Relaxed structures from a DFT study of MoO2Cl2 adsorbed on GaN(10-10), with one NH2 on each top Ga and one H on each top N

They can include metastable forms and reference structures, such as a clean host or a free molecule. Learned potentials proposed many of the starting structures, and made any amorphous part.

A slab (Cl2Ga48H36MoN60O2), relaxed in r2SCAN+rVV10 with the first 72 atoms held:
149
Lattice="10.8451 0 0 -4.9375 9.0948 0 0 0 35" pbc="T T F"
H 2.153 0.94 5
H 4.947 2.454 5.001
H 7.739 3.969 5
H -0.313 5.485 5.001
H 2.476 7.003 5
H 5.271 8.517 5.001
H 4.32 0.944 5.148
H 7.113 2.458 5.148
H -0.94 3.975 5.149
H 1.854 5.49 5.149
H 4.644 7.007 5.148
H -3.407 8.523 5.148
N 1.445 0.383 5.471
N 4.237 1.899 5.471
N 7.03 3.414 5.471
N -1.023 4.93 5.472
N 1.769 6.446 5.472
N 4.561 7.962 5.471
H 8.385 1.216 6.479
H 0.332 2.733 6.479
H 3.125 4.248 6.479
H 5.918 5.764 6.479
H -2.135 7.279 6.479
H 0.656 8.796 6.479
Ga 1.394 0.711 7.309
Ga 4.186 2.227 7.309
Ga 6.979 3.743 7.309
Ga -1.074 5.258 7.309
Ga 1.718 6.775 7.31
Ga 4.51 8.29 7.309
N 8.537 0.934 7.448
N 0.484 2.45 7.448
N 3.276 3.966 7.448
N 6.068 5.481 7.448
N -1.985 6.997 7.448
N 0.807 8.513 7.448
Ga 6.809 0.778 8.312
N 3.084 0.95 8.274
Ga -1.244 2.294 8.312
N 5.876 2.466 8.274
Ga 1.548 3.81 8.312
N 8.668 3.982 8.274
Ga 4.341 5.326 8.312
N 0.615 5.498 8.275
Ga -3.712 6.841 8.312
N 3.407 7.013 8.274
Ga -0.92 8.357 8.312
N 6.199 8.529 8.274
N 7.122 0.198 10.128
Ga 2.789 1.514 10.105
N -0.93 1.714 10.127
Ga 5.582 3.03 10.106
N 1.862 3.23 10.127
Ga 8.374 4.546 10.106
N 4.654 4.745 10.127
Ga 0.321 6.062 10.106
N -3.399 6.261 10.127
Ga 3.113 7.577 10.106
N -0.607 7.777 10.128
Ga 5.905 9.093 10.105
Ga 5.421 0.001 11.048
N 1.697 0.198 11.031
Ga 8.213 1.517 11.047
N 4.489 1.714 11.031
Ga 0.16 3.033 11.048
N 7.282 3.229 11.032
Ga 2.952 4.549 11.048
N -0.771 4.745 11.031
Ga 5.745 6.064 11.048
N 2.021 6.261 11.031
Ga -2.309 7.58 11.048
N 4.813 7.777 11.031
Ga 1.396 0.761 12.862
N 8.517 0.956 12.877
Ga 4.187 2.273 12.864
N 0.464 2.471 12.876
Ga 6.977 3.786 12.865
N 3.254 3.985 12.872
Ga -1.072 5.306 12.864
N 6.048 5.5 12.876
Ga 1.716 6.822 12.866
N -2.002 7.019 12.877
Ga 4.506 8.338 12.862
N 0.791 8.536 12.877
Ga 6.819 0.757 13.809
N 3.096 0.956 13.786
Ga 9.61 2.272 13.798
N 5.887 2.47 13.789
Ga 1.555 3.791 13.8
N -2.165 3.987 13.782
Ga 4.341 5.302 13.789
N 0.624 5.504 13.792
Ga -3.703 6.819 13.784
N 3.418 7.019 13.788
Ga -0.907 8.34 13.799
N 6.212 8.53 13.78
Ga -0.011 0.028 15.591
N 7.121 0.2 15.636
Ga 2.782 1.541 15.607
N 9.911 1.713 15.627
Ga 5.567 3.038 15.612
N 1.859 3.235 15.621
Ga -2.47 4.547 15.604
N 4.644 4.74 15.614
Ga 0.32 6.08 15.619
N 7.45 6.251 15.624
Ga 3.091 7.597 15.609
N -0.61 7.775 15.625
N 1.704 0.18 16.465
N 4.503 1.678 16.486
N 7.291 3.207 16.474
N -0.755 4.717 16.486
Ga 5.753 6.043 16.504
N 2.044 6.232 16.494
Ga -2.306 7.57 16.54
N 4.83 7.757 16.464
Ga 8.23 1.486 16.606
Ga 0.18 2.988 16.596
Ga 2.958 4.512 16.602
Ga 0.504 9.054 16.619
H 1.526 0.517 17.419
H 4.34 2.05 17.428
H 7.21 3.511 17.448
H 1.814 6.629 17.419
H 4.732 8.036 17.442
H -0.976 4.951 17.456
N 0.589 2.407 18.331
N 3.351 3.837 18.315
N 0.913 8.359 18.31
N 8.309 1.09 18.428
N 5.813 5.557 18.373
N -2.087 7.155 18.388
H 5.469 4.597 18.471
H 2.678 3.112 18.563
H -1.138 6.834 18.569
H -0.115 1.77 18.693
H 1.703 8.9 18.674
H 8.998 0.445 18.798
H 5.096 6.124 18.822
H -2.164 8.029 18.904
H 8.333 1.918 19.015
H 0.633 3.159 19.012
H 0.183 8.427 19.011
H 3.316 4.507 19.077
O 8.204 4.487 19.078
Cl 6.239 8.065 19.772
Mo 7.434 5.806 19.866
O 6.406 5.12 21.008
Cl -1.817 6.651 21.323

A slab (Cl2Ga48H36MoN60O2), relaxed in r2SCAN+rVV10 with the first 72 atoms held:
149
Lattice="10.8451 0 0 -4.9375 9.0948 0 0 0 35" pbc="T T F"
H 2.153 0.94 5
H 4.947 2.454 5.001
H 7.739 3.969 5
H -0.313 5.485 5.001
H 2.476 7.003 5
H 5.271 8.517 5.001
H 4.32 0.944 5.148
H 7.113 2.458 5.148
H -0.94 3.975 5.149
H 1.854 5.49 5.149
H 4.644 7.007 5.148
H -3.407 8.523 5.148
N 1.445 0.383 5.471
N 4.237 1.899 5.471
N 7.03 3.414 5.471
N -1.023 4.93 5.472
N 1.769 6.446 5.472
N 4.561 7.962 5.471
H 8.385 1.216 6.479
H 0.332 2.733 6.479
H 3.125 4.248 6.479
H 5.918 5.764 6.479
H -2.135 7.279 6.479
H 0.656 8.796 6.479
Ga 1.394 0.711 7.309
Ga 4.186 2.227 7.309
Ga 6.979 3.743 7.309
Ga -1.074 5.258 7.309
Ga 1.718 6.775 7.31
Ga 4.51 8.29 7.309
N 8.537 0.934 7.448
N 0.484 2.45 7.448
N 3.276 3.966 7.448
N 6.068 5.481 7.448
N -1.985 6.997 7.448
N 0.807 8.513 7.448
Ga 6.809 0.778 8.312
N 3.084 0.95 8.274
Ga -1.244 2.294 8.312
N 5.876 2.466 8.274
Ga 1.548 3.81 8.312
N 8.668 3.982 8.274
Ga 4.341 5.326 8.312
N 0.615 5.498 8.275
Ga -3.712 6.841 8.312
N 3.407 7.013 8.274
Ga -0.92 8.357 8.312
N 6.199 8.529 8.274
N 7.122 0.198 10.128
Ga 2.789 1.514 10.105
N -0.93 1.714 10.127
Ga 5.582 3.03 10.106
N 1.862 3.23 10.127
Ga 8.374 4.546 10.106
N 4.654 4.745 10.127
Ga 0.321 6.062 10.106
N -3.399 6.261 10.127
Ga 3.113 7.577 10.106
N -0.607 7.777 10.128
Ga 5.905 9.093 10.105
Ga 5.421 0.001 11.048
N 1.697 0.198 11.031
Ga 8.213 1.517 11.047
N 4.489 1.714 11.031
Ga 0.16 3.033 11.048
N 7.282 3.229 11.032
Ga 2.952 4.549 11.048
N -0.771 4.745 11.031
Ga 5.745 6.064 11.048
N 2.021 6.261 11.031
Ga -2.309 7.58 11.048
N 4.813 7.777 11.031
Ga 1.39 0.756 12.865
N 8.52 0.956 12.877
Ga 4.188 2.275 12.863
N 0.464 2.47 12.881
Ga 6.978 3.789 12.865
N 3.26 3.989 12.879
Ga -1.077 5.304 12.862
N 6.051 5.503 12.876
Ga 1.719 6.823 12.862
N -2.006 7.017 12.873
Ga 4.51 8.338 12.866
N 0.791 8.536 12.874
Ga 6.818 0.761 13.8
N 3.091 0.957 13.78
Ga 9.608 2.269 13.805
N 5.884 2.473 13.789
Ga 1.56 3.787 13.791
N 8.68 3.983 13.786
Ga 4.354 5.308 13.799
N 0.628 5.497 13.776
Ga -3.704 6.822 13.801
N 3.419 7.018 13.787
Ga -0.914 8.339 13.789
N 6.208 8.536 13.797
Ga 10.836 0.004 15.625
N 7.134 0.207 15.621
Ga 2.794 1.51 15.606
N -0.921 1.711 15.643
Ga 5.578 3.048 15.615
N 1.872 3.219 15.636
Ga 8.356 4.568 15.603
N 4.652 4.75 15.633
Ga 0.305 6.096 15.586
N -3.403 6.266 15.622
Ga 3.106 7.604 15.606
N -0.605 7.787 15.605
N 1.718 0.159 16.486
N 4.51 1.683 16.471
Ga 0.174 3.037 16.546
N 7.301 3.201 16.481
Ga 2.949 4.545 16.53
N -0.76 4.735 16.46
N 2.022 6.244 16.466
N 4.822 7.74 16.5
Ga 8.234 1.49 16.604
Ga 5.778 6.031 16.611
Ga -2.265 7.534 16.593
Ga 0.518 9.057 16.584
H 7.079 3.571 17.415
H -0.95 5.069 17.412
H 1.773 6.572 17.409
H 4.595 8.101 17.434
H 1.66 0.463 17.461
H 4.3 1.9 17.451
N 8.534 0.829 18.342
N 6.212 5.339 18.302
N -1.93 6.881 18.317
N 0.858 8.391 18.293
N 0.402 2.734 18.416
N 3.254 4.307 18.429
H 4.115 3.795 18.609
H 7.158 5.625 18.557
H -0.95 7 18.573
H 1.807 8.559 18.608
H 0.543 1.758 18.657
H 9.4 1.14 18.766
H 3.452 5.253 18.756
H -0.471 3.001 18.869
H 7.811 1.09 19.005
H -2.452 7.354 19.049
H 0.237 8.725 19.023
H 5.624 5.58 19.091
Cl 2.995 1.479 19.411
O 1.012 5.138 19.689
Mo 1.852 3.707 20.052
O 3.055 4.146 21.15
Cl 0.409 2.524 21.43

A slab (Cl2Ga48H36MoN60O2), relaxed in r2SCAN+rVV10 with the first 72 atoms held:
149
Lattice="10.8451 0 0 -4.9375 9.0948 0 0 0 35" pbc="T T F"
H 2.153 0.94 5
H 4.947 2.454 5.001
H 7.739 3.969 5
H -0.313 5.485 5.001
H 2.476 7.003 5
H 5.271 8.517 5.001
H 4.32 0.944 5.148
H 7.113 2.458 5.148
H -0.94 3.975 5.149
H 1.854 5.49 5.149
H 4.644 7.007 5.148
H -3.407 8.523 5.148
N 1.445 0.383 5.471
N 4.237 1.899 5.471
N 7.03 3.414 5.471
N -1.023 4.93 5.472
N 1.769 6.446 5.472
N 4.561 7.962 5.471
H 8.385 1.216 6.479
H 0.332 2.733 6.479
H 3.125 4.248 6.479
H 5.918 5.764 6.479
H -2.135 7.279 6.479
H 0.656 8.796 6.479
Ga 1.394 0.711 7.309
Ga 4.186 2.227 7.309
Ga 6.979 3.743 7.309
Ga -1.074 5.258 7.309
Ga 1.718 6.775 7.31
Ga 4.51 8.29 7.309
N 8.537 0.934 7.448
N 0.484 2.45 7.448
N 3.276 3.966 7.448
N 6.068 5.481 7.448
N -1.985 6.997 7.448
N 0.807 8.513 7.448
Ga 6.809 0.778 8.312
N 3.084 0.95 8.274
Ga -1.244 2.294 8.312
N 5.876 2.466 8.274
Ga 1.548 3.81 8.312
N 8.668 3.982 8.274
Ga 4.341 5.326 8.312
N 0.615 5.498 8.275
Ga -3.712 6.841 8.312
N 3.407 7.013 8.274
Ga -0.92 8.357 8.312
N 6.199 8.529 8.274
N 7.122 0.198 10.128
Ga 2.789 1.514 10.105
N -0.93 1.714 10.127
Ga 5.582 3.03 10.106
N 1.862 3.23 10.127
Ga 8.374 4.546 10.106
N 4.654 4.745 10.127
Ga 0.321 6.062 10.106
N -3.399 6.261 10.127
Ga 3.113 7.577 10.106
N -0.607 7.777 10.128
Ga 5.905 9.093 10.105
Ga 5.421 0.001 11.048
N 1.697 0.198 11.031
Ga 8.213 1.517 11.047
N 4.489 1.714 11.031
Ga 0.16 3.033 11.048
N 7.282 3.229 11.032
Ga 2.952 4.549 11.048
N -0.771 4.745 11.031
Ga 5.745 6.064 11.048
N 2.021 6.261 11.031
Ga -2.309 7.58 11.048
N 4.813 7.777 11.031
Ga 1.396 0.762 12.864
N 8.514 0.955 12.879
Ga 4.186 2.276 12.866
N 0.467 2.473 12.877
Ga 6.977 3.787 12.863
N 3.257 3.988 12.88
Ga -1.07 5.305 12.864
N 6.042 5.497 12.871
Ga 1.72 6.82 12.865
N -2.003 7.018 12.875
Ga 4.506 8.338 12.864
N 0.791 8.534 12.875
Ga 6.815 0.757 13.808
N 3.095 0.957 13.791
Ga -1.233 2.27 13.798
N 5.888 2.473 13.79
Ga 1.559 3.787 13.81
N 8.681 3.983 13.778
Ga 4.345 5.305 13.807
N 0.628 5.502 13.788
Ga 7.13 6.819 13.77
N 3.417 7.019 13.789
Ga -0.906 8.341 13.789
N -4.633 8.536 13.781
Ga 10.827 0.019 15.604
N 7.103 0.193 15.634
Ga 2.789 1.548 15.615
N 9.913 1.715 15.627
Ga 5.568 3.048 15.61
N 1.856 3.234 15.641
Ga -2.471 4.556 15.592
N 4.657 4.751 15.638
Ga 0.329 6.075 15.611
N 7.431 6.243 15.593
Ga 3.102 7.596 15.614
N -0.604 7.771 15.619
N 1.721 0.169 16.469
N 4.51 1.692 16.487
N 7.306 3.201 16.474
N -0.761 4.729 16.474
N 2.042 6.235 16.496
Ga -2.313 7.555 16.459
N 4.834 7.75 16.473
Ga 8.233 1.46 16.591
Ga 0.165 3.006 16.603
Ga 2.973 4.511 16.627
Ga 5.761 6.05 16.568
Ga 0.483 9.064 16.613
H 4.308 2.083 17.419
H 7.175 3.506 17.436
H -0.957 5.043 17.427
H 1.849 6.614 17.432
H 4.645 8.152 17.404
H 1.568 0.375 17.461
O -2.068 6.879 18.168
N 8.546 0.748 18.276
N 3.369 3.821 18.326
N 0.737 8.377 18.342
N 0.458 2.701 18.419
N 6.098 5.646 18.419
H 5.796 4.699 18.645
H -0.061 7.814 18.627
H 7.807 0.223 18.726
H 2.515 3.386 18.685
H 0.456 1.751 18.771
H 9.082 1.263 18.959
H -0.15 3.249 19.018
H 3.636 4.515 19.016
H 5.456 6.218 18.967
H 0.828 9.082 19.066
H 7.712 3.764 19.559
Cl -4.045 8.499 19.579
N 8.416 4.461 19.763
Mo -2.815 6.394 19.769
H -1.87 4.134 20.544
O -1.577 6.761 20.831
Cl 6.362 6.002 21.442

A slab (Ga48H36N60), relaxed in r2SCAN+rVV10 with the first 72 atoms held:
144
Lattice="10.8451 0 0 -4.9375 9.0948 0 0 0 31" pbc="T T F"
H 2.153 0.94 5
H 4.947 2.454 5.001
H 7.739 3.969 5
H -0.313 5.485 5.001
H 2.476 7.003 5
H 5.271 8.517 5.001
H 4.32 0.944 5.148
H 7.113 2.458 5.148
H -0.94 3.975 5.149
H 1.854 5.49 5.149
H 4.644 7.007 5.148
H -3.407 8.523 5.148
N 1.445 0.383 5.471
N 4.237 1.899 5.471
N 7.03 3.414 5.471
N -1.023 4.93 5.472
N 1.769 6.446 5.472
N 4.561 7.962 5.471
H 8.385 1.216 6.479
H 0.332 2.733 6.479
H 3.125 4.248 6.479
H 5.918 5.764 6.479
H -2.135 7.279 6.479
H 0.656 8.796 6.479
Ga 1.394 0.711 7.309
Ga 4.186 2.227 7.309
Ga 6.979 3.743 7.309
Ga -1.074 5.258 7.309
Ga 1.718 6.775 7.31
Ga 4.51 8.29 7.309
N 8.537 0.934 7.448
N 0.484 2.45 7.448
N 3.276 3.966 7.448
N 6.068 5.481 7.448
N -1.985 6.997 7.448
N 0.807 8.513 7.448
Ga 6.809 0.778 8.312
N 3.084 0.95 8.274
Ga -1.244 2.294 8.312
N 5.876 2.466 8.274
Ga 1.548 3.81 8.312
N 8.668 3.982 8.274
Ga 4.341 5.326 8.312
N 0.615 5.498 8.275
Ga -3.712 6.841 8.312
N 3.407 7.013 8.274
Ga -0.92 8.357 8.312
N 6.199 8.529 8.274
N 7.122 0.198 10.128
Ga 2.789 1.514 10.105
N -0.93 1.714 10.127
Ga 5.582 3.03 10.106
N 1.862 3.23 10.127
Ga 8.374 4.546 10.106
N 4.654 4.745 10.127
Ga 0.321 6.062 10.106
N -3.399 6.261 10.127
Ga 3.113 7.577 10.106
N -0.607 7.777 10.128
Ga 5.905 9.093 10.105
Ga 5.421 0.001 11.048
N 1.697 0.198 11.031
Ga 8.213 1.517 11.047
N 4.489 1.714 11.031
Ga 0.16 3.033 11.048
N 7.282 3.229 11.032
Ga 2.952 4.549 11.048
N -0.771 4.745 11.031
Ga 5.745 6.064 11.048
N 2.021 6.261 11.031
Ga -2.309 7.58 11.048
N 4.813 7.777 11.031
Ga 1.392 0.758 12.863
N 8.519 0.957 12.876
Ga 4.184 2.274 12.863
N 0.466 2.472 12.877
Ga 6.977 3.79 12.864
N 3.258 3.988 12.877
Ga -1.076 5.306 12.863
N 6.051 5.503 12.876
Ga 1.716 6.822 12.863
N -2.003 7.019 12.877
Ga 4.508 8.337 12.863
N 0.79 8.535 12.876
Ga 6.819 0.758 13.798
N 3.093 0.954 13.785
Ga -1.234 2.274 13.799
N 5.885 2.47 13.785
Ga 1.558 3.79 13.799
N 8.678 3.986 13.785
Ga 4.351 5.306 13.798
N 0.624 5.501 13.785
Ga -3.702 6.821 13.799
N 3.417 7.017 13.785
Ga -0.91 8.337 13.799
N 6.209 8.533 13.784
Ga 10.833 0.015 15.603
N 7.129 0.204 15.626
Ga 2.779 1.531 15.603
N -0.923 1.719 15.626
Ga 5.572 3.047 15.603
N 1.869 3.236 15.627
Ga 8.364 4.563 15.604
N 4.661 4.751 15.626
Ga 0.311 6.079 15.604
N -3.393 6.267 15.627
Ga 3.102 7.595 15.603
N -0.6 7.783 15.627
N 1.709 0.168 16.483
N 4.5 1.685 16.482
N 7.293 3.2 16.483
N -0.76 4.716 16.483
N 2.032 6.233 16.482
N 4.824 7.748 16.483
Ga 8.243 1.491 16.587
Ga 0.19 3.006 16.589
Ga 2.982 4.524 16.587
Ga 5.774 6.039 16.59
Ga -2.279 7.554 16.588
Ga 0.513 9.071 16.589
H 1.495 0.521 17.422
H 4.286 2.036 17.422
H 7.078 3.554 17.421
H -0.973 5.067 17.422
H 1.819 6.585 17.421
H 4.611 8.1 17.423
N 8.621 0.875 18.331
N 0.573 2.389 18.331
N 3.357 3.911 18.332
N 6.157 5.418 18.33
N -1.897 6.937 18.331
N 0.896 8.455 18.331
H 9.583 1.097 18.581
H 1.533 2.624 18.581
H 4.32 4.126 18.584
H 7.117 5.649 18.581
H -0.936 7.163 18.582
H 1.856 8.685 18.581
H 8.038 1.286 19.053
H -0.015 2.786 19.055
H 2.775 4.322 19.053
H 5.569 5.813 19.056
H -2.483 7.341 19.054
H 0.309 8.855 19.055
